Calculated properties

Formula & Symmetry & Functional & Polycrystalline shear wave velocity [km s⁻¹] & Debye temperature (elastic) [K] \\
\hline
LaNi₂Pt₂Ga₆ & Amm2, #38 & SevenNet-0 (machine-learned potential) & 1.516 & 200.6 \\
La₂Ti₃MnB₄ & C222, #21 & MACE-MPA-0 (machine-learned potential) & 2.333 & 310.3 \\
SrAs2SeS3 & P1 & GGA-PBEsol & 1.396 & 156.8 \\
ordered Cs₀.₂₅Rb₀.₇₅Se₃ & P1, #1 & PET-OMat-S (machine-learned potential) & 1.016 & 101.7 \\
Ta5MoSi8 & Amm2 & MACE-MPA-0 (machine-learned potential) & 3.244 & 437.2 \\
Ba₂CaB₂Se₃S₃ & P1, #1 & PET-OMAD-S (machine-learned potential) & 2.015 & 229.8 \\
Ba₃Cu₆SiGe₂ & C2/m, #12 & SevenNet-l3i5 (machine-learned potential) & 1.859 & 220.9 \\
Fe₃Ni₄Ga & I4/mmm, #139 & GGA-PBEsol & 3.158 & 472.9 \\
CdZn₃Se₂Te₂ & Cm, #8 & GGA-PBEsol & 1.959 & 219.1 \\
Na₁₀AsPO₈Te₂ & P4̄m2, #115 & GGA-PBEsol & 2.349 & 290.2 \\
Cs₂Ti₂Te₃Se & P1, #1 & SevenNet-0 (machine-learned potential) & 0.863 & 83.20 \\
CsRb₃Cd₂Pb₂ & Pm, #6 & PET-OMat-S (machine-learned potential) & 1.018 & 93.96 \\
Sr₂RuCuO₆ & I4/m, #87 & GGA-PBEsol & 2.918 & 426.8 \\
La₄Zn₄SiGe₃ & Imm2, #44 & PET-OMAD-S (machine-learned potential) & 2.659 & 312.3 \\
Lu5ScAl2N & I4mm & PET-OMAD-S (machine-learned potential) & 2.149 & 257.1 \\
La₂Pd₄Zn₃Hg & C222, #21 & r²SCAN & 1.292 & 160.6 \\